Calculated properties

1. a free-standing (110) film of 6 cation layers cut from tetragonal (P42/nmc) ZrO2, indexed on a 3.6 × 3.6 × 5.2 Å cell, at +3% biaxial strain, bare, held to its symmetry: LDA on r2SCAN+rVV10 geometries (remark: not checked against measurements) ΔE_bulk of the parent crystal at the same strain vs. the strain-free m-phase (P21/c) 185.7 meV per cation
2. B on the Si site at the coincidence interface between tetragonal WSi2(110) and Ta-terminated TaN(0001) in the WC structure, one impurity atom per 0.71 nm², near-coincidence match of 4:9 surface cells, in-plane rotation 0.2°, misfit accommodated by straining TaN 3.1% and 2.3%: RPBE (remark: not checked against measurements; an idealized interface, with no sites tried inside the TaN) E_seg,min (from a substitutional site in bulk WSi2, negative if bound) -0.91 eV